First-principles data

Tb(SO4)(OH) (P21/c)
functional: r²SCAN
electrons per atom (filled shells, O 2p): 4.9
band centre from the valence band top (filled shells, O 2p): -2.71 eV

Li3MnZr2Se6 (C2/m)
functional: HSE
theoretical band gap: 0.00 eV

Ag2MgP2S6 (C2/c)
functional: r²SCAN
mean Bader charge (Ag): 0.43 e
mean Bader charge (Mg): 1.70 e
mean Bader charge (P): 1.24 e
mean Bader charge (S): -0.84 e

B2 AuZn
functional: r²SCAN
mean Bader charge (Au): -0.63 e
mean Bader charge (Zn): 0.63 e

Ta4MoRh (P4/mmm)
functional: r²SCAN
plasma frequency: 5.03 eV
rms Fermi velocity: 5.39 ×10⁵ m/s
resistivity times mean free path: 12.2 ×10⁻¹⁶ Ω m²
lowest plasma frequency: 3.79 eV
highest plasma frequency: 5.55 eV
resistivity times mean free path along best axis: 9.94 ×10⁻¹⁶ Ω m²

YbIF (P-62m)
functional: r²SCAN+rVV10
formation energy: -2.63 eV/atom

PdSeO3 (P21/m)
functional: r²SCAN+rVV10
mean electron effective mass: 2.20 m_e

La4Bi2AsSe (P2/m)
functional: r²SCAN+rVV10
formation energy: -1.68 eV/atom

Ti4CuSnC2 (P-6m2)
functional: r²SCAN
formation energy: -0.62 eV/atom

Ba2La3NpN6 (C2/m)
functional: r²SCAN
states at Fermi level with spin-orbit coupling: 0.41 per eV per atom

SrLa2SnN4 (Cmcm)
functional: r²SCAN
distance to the next valence band: 0.00 eV

Ba2NbWO6 (Fm-3m)
functional: HSE
theoretical least direct gap: 0.96 eV